DFT results

CoSbS in P213, -1% uniaxial strain along [001] / LDA (remark: doubtful) / hole eff. mass (directional harmonic avg.) 0.542 m0
plumbous oxide (PbO), 2D form / GLLB-SC / hole eff. mass (directional harmonic avg.) 1.971 m0
ZnPtSe2 (zinc platinum selenide) in P-3m1, No. 164 / SevenNet-0 (machine-learned potential) / elastic stiffness c11 111.1 GPa / elastic stiffness c12 105.4 GPa / elastic stiffness c13 69.18 GPa / elastic stiffness c33 133.5 GPa / elastic stiffness c44 2.51 GPa / ω_max(Γ) of the simulation cell 198.7 1/cm
La2YTi3O9 (lanthanum yttrium titanium oxide) in P-3m1, No. 164 / PET-OMat-S (machine-learned potential) / V/N 12.2 A^3/atom